Calculated properties

Calculations on the gas-phase reaction Ir(C5Me5)(CO)2 → Ir(C5Me5)(CO) + CO with a collision-limit estimate on ωB97M-V//PBE0-D3(BJ) (remark: not checked against measurements; a ground state's spin is unsure) yield an upper limit of log10 k∞ (k∞ in s⁻¹) at 400 °C of -1.8.
With a collision-limit estimate on ωB97M-V//PBE0-D3(BJ), we obtain for the gas-phase reaction LaCp2(NHtBu) → LaCp2 + NHtBu (remark: not checked against measurements) an upper limit of log10 k∞ (k∞ in s⁻¹) at 200 °C of -21.3, an upper limit of log10 k∞ (k∞ in s⁻¹) at 300 °C of -14.0 and an upper limit of log10 k∞ (k∞ in s⁻¹) at 400 °C of -8.8.